Task: estimate the r2SCAN meta-GGA result for zinc blende Zn0.67Mg0.33O with Ti on 4.17% of the cation sites and compensating vacancies on 4.17% of the cation sites (stress-free, one quasi-random Zn28Mg16Ti2O48 cell) (remark: not checked against measurements).
Answer: cell length a 4.570 Å

Task: estimate the ωB97M-V/SMD//B3LYP-D4 result for Si–O bond cleavage in SiF₃-OTi(OH)₃ (titanium silicate cluster model) by HF₂⁻ in aqueous solution (associative pathway, 3 additional explicit waters, etchant concentration 1 mol/L) (remark: this method missed its lab check; includes the metal's uptake of water; the metal may hold too few waters; forms with a further bridge, which can be much lower, were left out).
Answer: Eel(INT3, adduct) − Eel(separated reactants) -160.0 kJ/mol, electronic energy of the fourth transition structure (breaking of the Si–O bond) measured from the reactants at infinite separation -91.8 kJ/mol and electronic energy of the product complex relative to the isolated reactants -137.6 kJ/mol

Task: estimate the G0W0@ωB97X-D3(BJ)//ωB97X-D3(BJ) result for gaseous AlMe2(CH2SiMe3) (name: dimethyl(trimethylsilylmethyl)aluminium) (remark: not checked against measurements).
Answer: ionisation energy of occupied level 14, counted from the highest, degenerate levels grouped 22.1 eV and ionisation energy of occupied level 15, counted from the highest, degenerate levels grouped 23.1 eV

Q: What does HSE06 hybrid DFT give for an O vacancy close to the o-HfO₂(100)/a-SiO₂ heterointerface (1.8 Å into the orthorhombic HfO2 from interface 1, total charge +1, reaction: H in the O vacancy → the vacancy + H on a nearby anion) (remark: one path at one site in one model; not checked against measurements)?
A: The activation energy of the forward reaction is 3.09 eV, the activation energy of the reverse reaction is 0.31 eV and the energy difference between final and initial states, E_f − Ei is 2.78 eV.

Task: estimate the rev-vdW-DF2 result for OCHCH₂CO* → OCCH₂CO* + H* on Ir(100) (remark: not checked against measurements).
Answer: ΔrE for separately adsorbed species -0.53 eV

Task: estimate the r²SCAN (VASP) result for Cu substituting for Cd at the I2 intrinsic stacking fault on (0001) in hexagonal cadmium selenide (P6₃mc) (charge state -1) (remark: not checked against measurements; uncertain by about 0.01 eV from the potential step across the fault).
Answer: dopant segregation energy at the site closest to the fault plane, taken from the side of the polar fault with the lower dopant energy, negative values meaning segregation is favored 0.003 eV and dopant segregation energy at the most favorable site near the fault, taken from the side of the polar fault with the lower dopant energy, negative values meaning segregation is favored -0.004 eV

Q: What does HSE06 + one-dimensional multiphonon theory give for interstitial oxygen in ferroelectric orthorhombic hafnium oxide (overall spin moment 0 μB when the defect charge is +2, 1 μB when it is +1, metastable arrangement when it is +2) (remark: one charge is never the lowest (negative U); one vibration describes it poorly; such values missed their lab check badly, and real capture can be far faster)?
A: The direct non-radiative multiphonon capture cross-section for holes at 300 K, defect initially in charge state +1 is 1.1e-24 cm², the direct non-radiative multiphonon capture cross-section for holes at 450 K, defect initially in charge state +1 is 8e-22 cm² and the hole trapping coefficient at 300 K via direct multiphonon emission, trap charge state +1 prior to capture is 6.9e-18 cm³/s.

Q: What does LAK on r²SCAN geometries give for an O atom (bonded to 2 In and 2 Ga; 2.64 Å from the defect) at an O vacancy (charge +2; the missing O was bonded to 3 In and 1 Ga; nearest metals In at 2.3 Å, In at 2.3 Å, Ga at 2.5 Å, In at 2.9 Å and Ga at 3.6 Å) in amorphous In-Ga-O with In:Ga = 1:2 (remark: such values missed their lab check; a learned potential made the glass; includes a lasting rearrangement of the glass)?
A: The ¹⁷O QCC (C_Q) is 0.80 MHz.

Q: What does rev-vdW-DF2 give for the band of the O-H stretch of hydrogen-bonded OH bonded to Si (the lower in wavenumber of 2 such; 2 modes per cell) at the reacting site before the step O-H* + SiMe3(NMe2) → O-SiMe3* + HNMe2 on α-quartz SiO2(0001) with 9.7 geminal silanols per nm² (1.4 nm² cell) (remark: not checked against measurements)?
A: The IIR per cell (E ⊥ surface) is 11 km/mol.

Q: What does r²SCAN+rVV10//rev-vdW-DF2 give for adsorbed SiH₃N(CH₃)₂ → adsorbed SiH₂N(CH₃)₂ + adsorbed H on Ni/Si-terminated NiSi(111) bearing 1.9 Me-amd ligands per nm² (1.54 nm² cell, Me-amd: N,N'-dimethylacetamidinate) (remark: the same calculation in rev-vdW-DF2 missed its lab check on clean surfaces' barriers; the layer rearranges into a higher form than its reference, and a lower one may exist; an adsorbed state may be short-lived; the search may have missed a lower arrangement of the layer)?
A: The energy barrier for the surface reaction from the adsorbed initial state is 0.38 eV.

Q: What does rev-vdW-DF2 give for subsurface phosphorus occupying an interstitial position in Ti(0001) (1.9 P nm⁻², minimum-energy site for 2.15 Å ≤ depth ≤ 4.3 Å) (remark: magnetic, but relaxed without spin; a whole plane shifted sideways, so it may depend on the slab's size)?
A: The perpendicular height of phosphorus measured from the outermost atoms of the clean surface is -3.14 Å, the shortest P–Ti distance is 2.35 Å and the net Bader charge of P is -1.84 e.

Q: What does r²SCAN ΔSCF give for an O atom (of a hydroxyl; neighbours Zn at 2.07 Å (which has 4 O), Zn at 2.07 Å (4 O), In at 2.26 Å (6 O); H at 0.967 Å; 0.97 Å from the defect) at an O vacancy holding two H (charge +2; as one H on metal and a hydroxyl; the missing O was bonded to 4 In; nearest metals In at 2.1 Å, In at 2.3 Å, In at 2.3 Å, In at 2.6 Å and Ga at 3.5 Å) in amorphous In-Ga-Zn-O (In:Ga:Zn = 3:1:2) (remark: a learned potential made the glass; without the cell's charged background, about 0.2 eV higher per unit of positive charge)?
A: The O 1s chemical shift in binding energy, referenced to the average of all O sites in the defect-free film is 1.89 eV.

Task: estimate the r²SCAN on HSE06 geometries result for a scandium substitutional on magnesium paired with a scandium substitutional on magnesium in rock-salt magnesium oxide (charge 0, spin 1, about D2h symmetry, nucleus: O with 4 Mg at 2.00 to 2.15 Å and 2 Sc at 2.17 Å, 2.17 Å from the atom with the most spin, mean of 2 alike) (remark: in a test radical the isotropic part was over 25% off the all-electron value).
Answer: ¹⁷O isotropic hyperfine coupling constant -2.45 MHz and A_dip(¹⁷O) (A∥ = A_iso + 2A_dip) 2.11 MHz

Q: What does harmonic transition-state theory on rev-vdW-DF2 give for the reaction Al(CH3CH(CH2)CH3)2(hfac)* → Al(CH3CH(CH2)CH3)2* + hfac* on Al/Cu-terminated η2-CuAl(001) (axes b < c < a) (hfac: hexafluoroacetylacetonate) (remark: this method missed its lab check on barriers; only an estimate, as no saddle converged)?
A: The base-10 logarithm of the forward reaction rate constant in s⁻¹ at 200 °C is 0.7, the base-10 logarithm of the forward reaction rate constant in s⁻¹ at 300 °C is 3.0, the base-10 logarithm of the forward reaction rate constant in s⁻¹ at 400 °C is 4.6, the base-10 logarithm of the per-site reverse rate constant in s⁻¹ at 300 °C and unit coverages is 7.7 and the log10 of the probability of reaction per surface impingement from the gas at 300 °C is 0.0.

Q: What does HISS give for a Si dangling bond (backed by two O and one Si) near the interface of SiO2 on Si(111) (1.4 Å into the amorphous SiO2 from interface 1, total charge -1, reaction: Si-H + H in a bond of the channel → bare Si + H2) (remark: one path at one site in one model; the bonds that change differ from those named; a lower spin state wasn't relaxed; the same calculation in HSE06 missed its lab check)?
A: The activation energy of the forward reaction is 1.94 eV, the activation energy of the reverse reaction is 0.41 eV and the energy difference between final and initial states, E_f − Ei is 1.54 eV.

Task: estimate the rev-vdW-DF2 result for the band of the antisymmetric N-H stretch of hydrogen-bonded NH2 bonded to Si (one mode per cell) at the reacting site after the step N-H* + RuCp2 → N-Ru(C5H5)* + CpH on (0001)-oriented β-Si₃N₄ with 6.0 NH₂ and 6.0 NH surface species per nm² (cell area 1.5 nm²) (remark: such values missed their lab check in r2SCAN+rVV10; the product may have lower forms).
Answer: harmonic normal-mode frequency 3460 1/cm

Task: estimate the ωB97X-D3(BJ) result for the formation of Ta(CH₂)(CH₃)₂Cl₂ and OH from Ta(CH₃)₃Cl₂ and a free O atom via gas-phase abstraction.
Answer: reacting C-H bond length in reactant 1 1.10 Å, MBO of the reacting C–H bond in reactant 1 0.93, Hirshfeld charge of Ta in the first reactant 0.68 e and C Hirshfeld charge (reaction site, first reactant) -0.27 e

Task: estimate the r²SCAN+rVV10 result for an unsupported (001) nanosheet comprising 6 cationic layers of orthorhombic Pca21-Hf₀.₅Zr₀.₅O₂ (polar axis ∥ c, Hf–Zr alternating planes, 1×2 cell, 2(OH⁻ on +P face + H⁺ on −P face), 1 Mg on Hf and 1 V_O per 53 Å² cell, dopants at the +P surface, in its outermost cation layer) (remark: not checked against measurements; sensitive to the arrangement of H; the k-mesh can miss a band edge).
Answer: ionization potential (IP) on the positive-polarization side 6.86 eV, IE of the P⁻ face 5.55 eV, electron affinity χ of the positively poled surface 3.11 eV, Eea (negatively polarised face) 1.80 eV and calculated electronic band gap (counting any surface states) 3.74 eV

Q: What does ωB97M-V/C-PCM//B3LYP-D4 with no outer waters and a literature proton hydration energy give for the loss of H⁺ from [VOF(H₂O)₄]⁺ to give [VOF(OH)(H₂O)₃] in water (remark: the same calculation in ωB97M-V/SMD missed its lab check)?
A: The negative base-10 logarithm of the acid dissociation constant at 25 °C is 2.0.

Q: What does PBEsol (partly with r²SCAN force constants) + T-matrix give for interstitial O in zinc-blende GaAs (F-43m) (charge -2) (remark: not checked against measurements; the defect's scattering is probably a little low; a charged defect's resonance can depend on the cell's size)?
A: The ν_res, lowest resonant scattering frequency of phonons, sharp or broad, from phase shifts is 2.4 THz.

Task: estimate the r2SCAN meta-GGA result for an O atom (bonded to 2 Ga and 1 Zn; 3.06 Å from the defect) at an O vacancy with one H 3.9 Å away (charge -1; as H on metal; the missing O was bonded to 1 In, 2 Ga and 1 Zn; the metals nearest to the vacant site are Zn at 1.5 Å, Ga at 1.8 Å, Ga at 2.1 Å, Zn at 2.6 Å and In at 3.6 Å) in amorphous In-Ga-Zn-O (In:Ga:Zn = 2:3:1) (remark: such values missed their lab check; a learned potential made the glass; metals trap two of the electrons, and in HSE06 such forms are almost never as stable as charge +1).
Answer: ¹⁷O QCC (C_Q) 5.10 MHz and asymmetry parameter of the nuclear quadrupole interaction 0.38

Q: What does PBEsol on HSE06 geometries give for an iron substitutional on gallium paired with a germanium substitutional on gallium in wurtzite gallium nitride (charge +1, spin 5/2, about Cs symmetry, nucleus: Ga with 4 N at 1.93 to 1.99 Å, 3.18 Å from the atom with the most spin, mean of 2 alike) (remark: the isotropic part lacks core polarization)?
A: The isotropic hf interaction constant a of ⁶⁹Ga is 11.1 MHz and the axial hyperfine coupling constant b of ⁶⁹Ga (with A∥ = a + 2b) is 1.30 MHz.

Q: What does r2SCAN meta-GGA give for crystalline BP (F-43m) containing 6.25 S_P impurities per hundred P sites (2.7×10²¹ cm⁻³) (periodically repeated neutral dopants, lattice constants fixed at the undoped r2SCAN values, no SOC) (remark: not checked against measurements)?
A: The height of the Fermi level above the conduction band bottom in the undoped crystal with the same free-electron density and a uniform neutralising background is 0.469 eV.

Task: estimate the PBEsol on HSE06 geometries result for Fe on Al's site in wurtzite AlN (P63mc) (charge +1, spin 2, about C3v symmetry, nucleus: Al with 4 N at 1.87 to 1.95 Å, 3.12 Å from the atom with the most spin, mean of 3 alike) (remark: the isotropic part lacks core polarization).
Answer: isotropic hyperfine parameter a for ²⁷Al 3.89 MHz and b(²⁷Al) = (A∥ − A_iso)/2 0.89 MHz

Q: What does GGA-PBEsol give for t-phase ZrO₂ (P42/nmc) with 12.5% La (cation-site basis) and 3.12% compensating O vacancies (O-site basis) (coherent with the (001) plane of the polar phase at 0% biaxial strain, in its own most stable orientation, one SQS supercell (Zr₂₈La₄O₆₂)) (remark: the same calculation in r2SCAN+rVV10 missed its lab check; the polar phase is strongly distorted)?
A: The energy difference from the polar Pca2_1 film, E − E_film(Pca2_1) is -26.6 meV per formula unit.

Q: What does ωB97X-D3(BJ) give for the formation of Re(SiH₂Cl)Cl₄ from ReCl₅ and SiH₂ via gas-phase insertion?
A: The reacting Re-Cl bond length in reactant 1 is 2.29 Å, the MBO of the reacting Re–Cl bond in reactant 1 is 1.04 and the Hirshfeld charge of Re in the first reactant is 0.46 e.

Task: estimate the transition-state theory on RPBE with r²SCAN+rVV10's prefactor result for a lone P ad-atom directly on TaC(100), with no layer in between (remark: the same calculation in r2SCAN+rVV10 missed its lab check on barriers).
Answer: hopping rate per path in the easiest direction at 25 °C 0.0049 s⁻¹, hopping rate per path in the easiest direction at 100 °C 3.7 s⁻¹, hopping rate per path in the easiest direction at 250 °C 6900 s⁻¹ and hopping rate per path in the easiest direction at 400 °C 450000 s⁻¹

Q: What does r²SCAN on r²SCAN+rVV10 geometries give for a C atom (in C13H17HfO; bonded to 3 H and O) of reacted Hf(MeCp)2Me(OMe) (split into C13H17HfO (on O) and CH3 (on Cu)) on bare Cu₂O(111) surface (adsorbed at a surface density of 0.81 × 10¹⁴ per cm²) (remark: another termination may be more stable; the surface is metastable, as it has a lower form; includes a rearrangement of the slab; other products may be lower)?
A: The net Bader charge of the carbon atom in the ground state is 0.50 e, the final-state Bader charge of C, including the core-hole charge is -0.54 e and the increase in the adsorbate's Bader electron population with the core hole (an overestimate of the charge transfer) is 0.15.

Task: estimate the BEEF-vdW on rescaled rev-vdW-DF2 geometries result for inward migration of F at the NiSi₂(111) surface with Si termination (3 F adatoms per cell (5.9 per nm²), the least tightly bound one going from its lowest-energy adsorbed state to its lowest-energy absorbed state up to 2.58 Å deep, the rest staying on the surface) (remark: not checked against measurements; a whole plane shifted sideways, so it may depend on the slab's size; the saddle leads to a state with another adatom moved).
Answer: effective barrier for the overall process, ZPE not included 4.03 eV

Task: estimate the r²SCAN+rVV10 on r²SCAN geometries result for the recoil ejection of WF from the surface of clean W(110) surface after addition of 1.2 F/nm² (kick along the outward normal to the group WF as a whole with ligands that it shared with its neighbours, which has 10 W-W and 1 F-W bonds to the surface and whose W lies 1.62 Å below the highest atom, 0.85 nm² cell at 0 K) (remark: the same calculation in r2SCAN missed its lab check on differences between elements' cohesive energies).
Answer: frozen-geometry removal energy E_rem of neutral WF 10.70 eV

Task: estimate the LAK with a full core hole on r²SCAN geometries result for an O atom (neighbours Ga at 1.84 Å (which has 4 O), In at 2.13 Å (5 O), In at 2.15 Å (5 O); 2.36 Å from the defect) at an O vacancy (charge 0; the missing O was bonded to 1 In, 1 Ga and 2 Zn; nearest metals Zn at 1.6 Å, Zn at 1.6 Å, In at 2.0 Å, Ga at 2.3 Å and Zn at 3.3 Å) in amorphous In-Ga-Zn-O (In:Ga:Zn = 2:1:3) (remark: such values missed their lab check; a learned potential made the glass).
Answer: O K-edge absorption onset shift relative to the same atom without the defect -0.34 eV and O K-edge XAS spectral centroid relative to that of the same atom in the absence of the defect -0.29 eV

Task: estimate the LC-ωPBE-D3(BJ)/SMD//B3LYP-D4 result for Si–Ge oxidation by H₂O₂(aq) in SiGe modeled as the Si(OH)₃-Ge(SiH₃)₃ cluster (3 extra explicit H2O, [etchant] = 1 M, multistep oxidation pathway) (remark: this method missed its lab check; in ωB97M-V/SMD it lies below a neighboring minimum, so is no barrier from that side).
Answer: Gibbs free energy of the first transition state (Si-O bond formation and H transfer) relative to the separated reactants at 25 °C 70.8 kJ/mol